According to PBEsol+DMFT, a neutral nickel monovacancy in Fe2Co5Ni (I4/mmm, #139) (32 atoms/cell) has a largest persistent d-electron local moment in the paramagnet of 2.221 μ_B and a largest instantaneous d-electron local moment of 2.586 μ_B.

According to PBEsol+DMFT, the (10-10) surface plane of HfCrP (P-62m, #189) (film 17.0 angstroms in thickness) has a largest persistent d-electron local moment in the paramagnet of 2.359 μ_B and a largest instantaneous d-electron local moment of 2.936 μ_B.

According to PBEsol+DMFT, MnCo4Ge6 (I-42m) has a largest persistent d-electron local moment in the paramagnet of 3.953 μ_B and a largest instantaneous d-electron local moment of 4.040 μ_B.

At the PBEsol+DMFT level, bromine incorporated on the sulfur sublattice (next to 3 Ti) in TiMoS2Se2 (P3m1, #156) (sublattice concentration 1/8) shows a largest persistent d-electron local moment in the paramagnet of 0.206 μ_B and a largest instantaneous d-electron local moment of 1.760 μ_B.